1. a-Sc$_{0.36}$Al$_{0.35}$Hf$_{0.29}$O$_{1.645}$: r²SCAN+rVV10 (remark: a learned potential made the glass) harmonic heat capacity (500 K) 0.556 J/(g K), harmonic heat capacity (600 K) 0.578 J/(g K)
2. a-Ge$_{0.25}$Te$_{0.12}$Se$_{0.63}$: r²SCAN+rVV10 (remark: a learned potential made the glass) harmonic heat capacity (100 K) 0.207 J/(g K), harmonic heat capacity (150 K) 0.247 J/(g K), harmonic heat capacity (200 K) 0.267 J/(g K), harmonic heat capacity (250 K) 0.277 J/(g K), harmonic heat capacity (300 K) 0.284 J/(g K), harmonic heat capacity (400 K) 0.290 J/(g K)
3. amorphous Zr$_{0.67}$W$_{0.28}$Al$_{0.05}$ alloy: DFT (r2SCAN) (remark: a learned potential made the glass; some cells are partly ordered) harmonic heat capacity (100 K) 0.157 J/(g K), harmonic heat capacity (150 K) 0.186 J/(g K), harmonic heat capacity (200 K) 0.199 J/(g K), harmonic heat capacity (250 K) 0.206 J/(g K), harmonic heat capacity (300 K) 0.210 J/(g K), harmonic heat capacity (400 K) 0.214 J/(g K)
4. a-C-H (49 at.% H, balance C, ρ = 1.626 g/cm³): r²SCAN+rVV10 (remark: a learned potential made the glass) harmonic heat capacity (500 K) 1.85 J/(g K), harmonic heat capacity (600 K) 2.12 J/(g K)
5. amorphous lanthanum aluminum oxynitride (Al/(La+Al) = 0.39, N/(N+O) = 0.15): r²SCAN+rVV10 (remark: a learned potential made the glass) harmonic heat capacity (500 K) 0.458 J/(g K), harmonic heat capacity (600 K) 0.473 J/(g K)
6. a-Zr$_{0.61}$Si$_{0.29}$Y$_{0.1}$O$_{1.95}$: r²SCAN+rVV10 (remark: a learned potential made the glass) harmonic heat capacity (500 K) 0.612 J/(g K), harmonic heat capacity (600 K) 0.637 J/(g K)
7. amorphous Ti$_{0.7}$Ca$_{0.24}$W$_{0.06}$ alloy: DFT (r2SCAN) (remark: a learned potential made the glass; the alloy has partly unmixed) harmonic heat capacity (500 K) 0.451 J/(g K), harmonic heat capacity (600 K) 0.454 J/(g K)
8. a-Si–C (64 at.% Si and 36 at.% C, ρ = 2.368 g/cm³): r²SCAN+rVV10 (remark: a learned potential made the glass) harmonic heat capacity (100 K) 0.212 J/(g K), harmonic heat capacity (150 K) 0.384 J/(g K), harmonic heat capacity (200 K) 0.533 J/(g K), harmonic heat capacity (250 K) 0.652 J/(g K), harmonic heat capacity (300 K) 0.744 J/(g K), harmonic heat capacity (400 K) 0.869 J/(g K)
9. a-Sn$_{0.65}$In$_{0.25}$Ga$_{0.1}$O$_{1.82}$: r²SCAN+rVV10 (remark: a learned potential made the glass) harmonic heat capacity (500 K) 0.444 J/(g K), harmonic heat capacity (600 K) 0.458 J/(g K)
10. a-In$_{0.68}$Sn$_{0.26}$W$_{0.06}$O$_{1.72}$: r²SCAN+rVV10 (remark: a learned potential made the glass) harmonic heat capacity (100 K) 0.160 J/(g K), harmonic heat capacity (150 K) 0.232 J/(g K), harmonic heat capacity (200 K) 0.288 J/(g K), harmonic heat capacity (250 K) 0.328 J/(g K), harmonic heat capacity (300 K) 0.358 J/(g K), harmonic heat capacity (400 K) 0.395 J/(g K)
11. a-Ti$_{0.85}$Pb$_{0.15}$O$_{1.85}$: r²SCAN+rVV10 (remark: a learned potential made the glass) harmonic heat capacity (100 K) 0.206 J/(g K), harmonic heat capacity (150 K) 0.318 J/(g K), harmonic heat capacity (200 K) 0.407 J/(g K), harmonic heat capacity (250 K) 0.473 J/(g K), harmonic heat capacity (300 K) 0.522 J/(g K), harmonic heat capacity (400 K) 0.585 J/(g K)
12. a-Zn$_{0.46}$In$_{0.26}$Hf$_{0.15}$Ga$_{0.13}$O$_{1.345}$: r²SCAN+rVV10 (remark: a learned potential made the glass) harmonic heat capacity (100 K) 0.182 J/(g K), harmonic heat capacity (150 K) 0.260 J/(g K), harmonic heat capacity (200 K) 0.320 J/(g K), harmonic heat capacity (250 K) 0.363 J/(g K), harmonic heat capacity (300 K) 0.394 J/(g K), harmonic heat capacity (400 K) 0.432 J/(g K)
13. amorphous Si57B33Al10 oxynitride with 16% N: r²SCAN+rVV10 (remark: a learned potential made the glass; the cells have voids) harmonic heat capacity (100 K) 0.263 J/(g K), harmonic heat capacity (150 K) 0.417 J/(g K), harmonic heat capacity (200 K) 0.552 J/(g K), harmonic heat capacity (250 K) 0.670 J/(g K), harmonic heat capacity (300 K) 0.770 J/(g K), harmonic heat capacity (400 K) 0.928 J/(g K)
14. a-Si$_{0.79}$Al$_{0.21}$O$_{1.9}$: r²SCAN+rVV10 (remark: a learned potential made the glass) harmonic heat capacity (500 K) 0.978 J/(g K), harmonic heat capacity (600 K) 1.04 J/(g K)
15. a-Ga$_{0.19}$Ge$_{0.14}$Te$_{0.67}$: r²SCAN+rVV10 (remark: a learned potential made the glass) harmonic heat capacity (500 K) 0.226 J/(g K), harmonic heat capacity (600 K) 0.227 J/(g K)
16. a-Si–B–C (19 at.% Si, 38 at.% B and 43 at.% C, ρ = 2.527 g/cm³): r²SCAN+rVV10 (remark: a learned potential made the glass) harmonic heat capacity (500 K) 1.27 J/(g K), harmonic heat capacity (600 K) 1.38 J/(g K)
17. amorphous silicon boron oxynitride (B/(Si+B) = 0.35, N/(N+O) = 0.55): r²SCAN+rVV10 (remark: a learned potential made the glass) harmonic heat capacity (500 K) 1.04 J/(g K), harmonic heat capacity (600 K) 1.12 J/(g K)
18. a-Ge$_{0.42}$Si$_{0.14}$Te$_{0.27}$Se$_{0.17}$: r²SCAN+rVV10 (remark: a learned potential made the glass) harmonic heat capacity (500 K) 0.295 J/(g K), harmonic heat capacity (600 K) 0.298 J/(g K)
19. a-Si$_{0.95}$Zr$_{0.05}$O$_2$: r²SCAN+rVV10 (remark: a learned potential made the glass) harmonic heat capacity (100 K) 0.250 J/(g K), harmonic heat capacity (150 K) 0.394 J/(g K), harmonic heat capacity (200 K) 0.516 J/(g K), harmonic heat capacity (250 K) 0.618 J/(g K), harmonic heat capacity (300 K) 0.705 J/(g K), harmonic heat capacity (400 K) 0.837 J/(g K)
20. a-Sn$_{0.34}$Al$_{0.32}$In$_{0.2}$Ga$_{0.14}$O$_{1.67}$: r²SCAN+rVV10 (remark: a learned potential made the glass) harmonic heat capacity (100 K) 0.171 J/(g K), harmonic heat capacity (150 K) 0.264 J/(g K), harmonic heat capacity (200 K) 0.341 J/(g K), harmonic heat capacity (250 K) 0.400 J/(g K), harmonic heat capacity (300 K) 0.445 J/(g K), harmonic heat capacity (400 K) 0.503 J/(g K)
21. a-Zn$_{0.47}$Sn$_{0.37}$Ga$_{0.16}$O$_{1.45}$: r²SCAN+rVV10 (remark: a learned potential made the glass) harmonic heat capacity (500 K) 0.505 J/(g K), harmonic heat capacity (600 K) 0.520 J/(g K)
22. amorphous Ni50B25W17Ta8: DFT (r2SCAN) (remark: a learned potential made the glass) harmonic heat capacity (500 K) 0.301 J/(g K), harmonic heat capacity (600 K) 0.306 J/(g K)
23. a-Ge$_{0.08}$Se$_{0.61}$S$_{0.31}$: r²SCAN+rVV10 (remark: a learned potential made the glass) harmonic heat capacity (100 K) 0.251 J/(g K), harmonic heat capacity (150 K) 0.304 J/(g K), harmonic heat capacity (200 K) 0.333 J/(g K), harmonic heat capacity (250 K) 0.351 J/(g K), harmonic heat capacity (300 K) 0.361 J/(g K), harmonic heat capacity (400 K) 0.373 J/(g K)
24. amorphous Si66Zr19La15 oxynitride with 16% N: r²SCAN+rVV10 (remark: a learned potential made the glass) harmonic heat capacity (100 K) 0.203 J/(g K), harmonic heat capacity (150 K) 0.311 J/(g K), harmonic heat capacity (200 K) 0.400 J/(g K), harmonic heat capacity (250 K) 0.473 J/(g K), harmonic heat capacity (300 K) 0.532 J/(g K), harmonic heat capacity (400 K) 0.619 J/(g K)
25. amorphous Ni$_{0.5}$W$_{0.28}$B$_{0.22}$ alloy: DFT (r2SCAN) (remark: a learned potential made the glass) harmonic heat capacity (100 K) 0.145 J/(g K), harmonic heat capacity (150 K) 0.195 J/(g K), harmonic heat capacity (200 K) 0.226 J/(g K), harmonic heat capacity (250 K) 0.245 J/(g K), harmonic heat capacity (300 K) 0.258 J/(g K), harmonic heat capacity (400 K) 0.274 J/(g K)
26. a-Zn$_{0.79}$In$_{0.21}$O$_x$: r²SCAN+rVV10 (remark: a learned potential made the glass) harmonic heat capacity (100 K) 0.217 J/(g K), harmonic heat capacity (150 K) 0.307 J/(g K), harmonic heat capacity (200 K) 0.374 J/(g K), harmonic heat capacity (250 K) 0.422 J/(g K), harmonic heat capacity (300 K) 0.455 J/(g K), harmonic heat capacity (400 K) 0.495 J/(g K)
27. amorphous W$_{0.63}$Ir$_{0.37}$ alloy: DFT (r2SCAN) (remark: a learned potential made the glass; some cells are partly ordered) harmonic heat capacity (500 K) 0.131 J/(g K), harmonic heat capacity (600 K) 0.132 J/(g K)
28. amorphous Ti$_{0.56}$Ni$_{0.32}$Fe$_{0.12}$ alloy: DFT (r2SCAN) (remark: a learned potential made the glass) harmonic heat capacity (500 K) 0.465 J/(g K), harmonic heat capacity (600 K) 0.468 J/(g K)
29. a-Hf$_{0.54}$Y$_{0.46}$O$_{1.77}$: r²SCAN+rVV10 (remark: a learned potential made the glass) harmonic heat capacity (100 K) 0.139 J/(g K), harmonic heat capacity (150 K) 0.208 J/(g K), harmonic heat capacity (200 K) 0.260 J/(g K), harmonic heat capacity (250 K) 0.298 J/(g K), harmonic heat capacity (300 K) 0.325 J/(g K), harmonic heat capacity (400 K) 0.359 J/(g K)
30. a-Ge$_{0.2}$As$_{0.26}$Se$_{0.54}$: r²SCAN+rVV10 (remark: a learned potential made the glass) harmonic heat capacity (500 K) 0.319 J/(g K), harmonic heat capacity (600 K) 0.321 J/(g K)
31. amorphous In83Si17 oxide: r²SCAN+rVV10 (remark: a learned potential made the glass) harmonic heat capacity (500 K) 0.456 J/(g K), harmonic heat capacity (600 K) 0.472 J/(g K)
32. a-Hf$_{0.67}$Zr$_{0.2}$Si$_{0.13}$O$_2$: r²SCAN+rVV10 (remark: a learned potential made the glass) harmonic heat capacity (500 K) 0.379 J/(g K), harmonic heat capacity (600 K) 0.393 J/(g K)